Task: estimate the G0W0@ωB97X-D3(BJ)//ωB97X-D3(BJ) result for gaseous Co(CO) (name: carbonylcobalt) (remark: not checked against measurements; spin-contaminated).
Answer: binding energy of occupied level 7 (counted from the highest, with levels of like energy grouped) 9.7 eV, binding energy of occupied level 8 (counted from the highest, with levels of like energy grouped) 15.2 eV, binding energy of occupied level 9 (counted from the highest, with levels of like energy grouped) 15.4 eV, binding energy of occupied level 10 (counted from the highest, with levels of like energy grouped) 18.6 eV and binding energy of occupied level 11 (counted from the highest, with levels of like energy grouped) 34.3 eV

Task: estimate the G0W0@ωB97X-D3(BJ)//ωB97X-D3(BJ) result for gaseous Hf(OMe) (name: methoxohafnium) (remark: not checked against measurements).
Answer: binding energy of occupied level 7 (counted from the highest, with levels of like energy grouped) 22.4 eV, binding energy of occupied level 8 (counted from the highest, with levels of like energy grouped) 30.5 eV and binding energy of occupied level 9 (counted from the highest, with levels of like energy grouped) 39.9 eV

Task: estimate the G0W0@ωB97X-D3(BJ)//ωB97X-D3(BJ) result for gaseous InH2(NMe3) (name: dihydrido(trimethylamine)indium) (remark: not checked against measurements).
Answer: binding energy of occupied level 7 (counted from the highest, with levels of like energy grouped) 13.8 eV, binding energy of occupied level 8 (counted from the highest, with levels of like energy grouped) 14.1 eV, binding energy of occupied level 9 (counted from the highest, with levels of like energy grouped) 14.9 eV, binding energy of occupied level 10 (counted from the highest, with levels of like energy grouped) 16.8 eV, binding energy of occupied level 11 (counted from the highest, with levels of like energy grouped) 17.2 eV and binding energy of occupied level 12 (counted from the highest, with levels of like energy grouped) 20.6 eV

Q: What does G0W0@ωB97X-D3(BJ)//ωB97X-D3(BJ) give for gaseous SiOF (name: fluorooxosilicon) (remark: not checked against measurements)?
A: The binding energy of occupied level 7 (counted from the highest, with levels of like energy grouped) is 19.3 eV, the binding energy of occupied level 8 (counted from the highest, with levels of like energy grouped) is 19.8 eV, the binding energy of occupied level 9 (counted from the highest, with levels of like energy grouped) is 29.1 eV, the binding energy of occupied level 10 (counted from the highest, with levels of like energy grouped) is 29.8 eV and the binding energy of occupied level 11 (counted from the highest, with levels of like energy grouped) is 38.5 eV.

Task: estimate the G0W0@ωB97X-D3(BJ)//ωB97X-D3(BJ) result for gaseous SiF2Br2 (name: dibromodifluorosilane).
Answer: binding energy of occupied level 7 (counted from the highest, with levels of like energy grouped) 16.2 eV, binding energy of occupied level 8 (counted from the highest, with levels of like energy grouped) 16.6 eV, binding energy of occupied level 9 (counted from the highest, with levels of like energy grouped) 17.5 eV, binding energy of occupied level 10 (counted from the highest, with levels of like energy grouped) 18.3 eV and binding energy of occupied level 11 (counted from the highest, with levels of like energy grouped) 20.0 eV

Task: estimate the G0W0@ωB97X-D3(BJ)//ωB97X-D3(BJ) result for gaseous GeF4(OH2) (name: aquatetrafluorogermanium).
Answer: binding energy of occupied level 7 (counted from the highest, with levels of like energy grouped) 18.1 eV

Task: estimate the G0W0@ωB97X-D3(BJ)//ωB97X-D3(BJ) result for gaseous Hf(allyl)(NMe2)3 (name: (allyl)tris(dimethylamido)hafnium) (remark: not checked against measurements).
Answer: binding energy of occupied level 7 (counted from the highest, with levels of like energy grouped) 11.6 eV, binding energy of occupied level 8 (counted from the highest, with levels of like energy grouped) 12.6 eV, binding energy of occupied level 9 (counted from the highest, with levels of like energy grouped) 12.9 eV, binding energy of occupied level 10 (counted from the highest, with levels of like energy grouped) 13.1 eV, binding energy of occupied level 11 (counted from the highest, with levels of like energy grouped) 13.4 eV and binding energy of occupied level 12 (counted from the highest, with levels of like energy grouped) 13.7 eV

Q: What does G0W0@ωB97X-D3(BJ)//ωB97X-D3(BJ) give for gaseous HfCl4(SMe2) (name: tetrachloro(dimethyl sulfide)hafnium) (remark: not checked against measurements)?
A: The binding energy of occupied level 7 (counted from the highest, with levels of like energy grouped) is 13.1 eV, the binding energy of occupied level 8 (counted from the highest, with levels of like energy grouped) is 13.9 eV, the binding energy of occupied level 9 (counted from the highest, with levels of like energy grouped) is 13.9 eV, the binding energy of occupied level 10 (counted from the highest, with levels of like energy grouped) is 15.4 eV, the binding energy of occupied level 11 (counted from the highest, with levels of like energy grouped) is 15.8 eV and the binding energy of occupied level 12 (counted from the highest, with levels of like energy grouped) is 16.4 eV.

Q: What does G0W0@ωB97X-D3(BJ)//ωB97X-D3(BJ) give for gaseous SiHBrI (name: bromoiodosilyl radical) (remark: not checked against measurements)?
A: The binding energy of occupied level 7 (counted from the highest, with levels of like energy grouped) is 12.6 eV, the binding energy of occupied level 8 (counted from the highest, with levels of like energy grouped) is 13.2 eV, the binding energy of occupied level 9 (counted from the highest, with levels of like energy grouped) is 13.6 eV, the binding energy of occupied level 10 (counted from the highest, with levels of like energy grouped) is 16.8 eV, the binding energy of occupied level 11 (counted from the highest, with levels of like energy grouped) is 17.4 eV and the binding energy of occupied level 12 (counted from the highest, with levels of like energy grouped) is 21.7 eV.

Task: estimate the G0W0@ωB97X-D3(BJ)//ωB97X-D3(BJ) result for gaseous IrCp(C2H4)2 (name: (cyclopentadienyl)bis(ethylene)iridium) (remark: not checked against measurements).
Answer: binding energy of occupied level 7 (counted from the highest, with levels of like energy grouped) 10.6 eV, binding energy of occupied level 8 (counted from the highest, with levels of like energy grouped) 10.7 eV, binding energy of occupied level 9 (counted from the highest, with levels of like energy grouped) 11.9 eV, binding energy of occupied level 10 (counted from the highest, with levels of like energy grouped) 12.7 eV, binding energy of occupied level 11 (counted from the highest, with levels of like energy grouped) 13.4 eV and binding energy of occupied level 12 (counted from the highest, with levels of like energy grouped) 13.9 eV

Q: What does G0W0@ωB97X-D3(BJ)//ωB97X-D3(BJ) give for gaseous GaCl(OMe) (name: chloro(methoxo)gallium) (remark: not checked against measurements)?
A: The binding energy of occupied level 7 (counted from the highest, with levels of like energy grouped) is 13.3 eV, the binding energy of occupied level 8 (counted from the highest, with levels of like energy grouped) is 13.9 eV, the binding energy of occupied level 9 (counted from the highest, with levels of like energy grouped) is 15.4 eV, the binding energy of occupied level 10 (counted from the highest, with levels of like energy grouped) is 15.7 eV, the binding energy of occupied level 11 (counted from the highest, with levels of like energy grouped) is 16.5 eV and the binding energy of occupied level 12 (counted from the highest, with levels of like energy grouped) is 22.3 eV.

Task: estimate the G0W0@ωB97X-D3(BJ)//ωB97X-D3(BJ) result for gaseous ReCl5 (name: rhenium pentachloride) (remark: not checked against measurements).
Answer: binding energy of occupied level 7 (counted from the highest, with levels of like energy grouped) 13.5 eV, binding energy of occupied level 8 (counted from the highest, with levels of like energy grouped) 14.1 eV, binding energy of occupied level 9 (counted from the highest, with levels of like energy grouped) 14.3 eV, binding energy of occupied level 10 (counted from the highest, with levels of like energy grouped) 14.9 eV, binding energy of occupied level 11 (counted from the highest, with levels of like energy grouped) 14.9 eV and binding energy of occupied level 12 (counted from the highest, with levels of like energy grouped) 15.2 eV